Simulation summary

crystal; space group; functional; volume [Å³ per atom]
LaMn₂GeC; Cmcm; r²SCAN; 17
Ba₃CaNp₂O₉; C2; r²SCAN+U; 17
Zr2ZnAl3; P63/mmc; r²SCAN; 17
SrPt₄Bi₁₂; Im3̄; r²SCAN+rVV10; 29
Cs₂SrPbSb₂; Ibam; r²SCAN+rVV10; 45
Y₄NiRh; C2/c; r²SCAN; 25
Mg2ZnCl6; P-31m; r²SCAN+rVV10; 22
SrCaAg₄In₂; R3̄m; r²SCAN; 24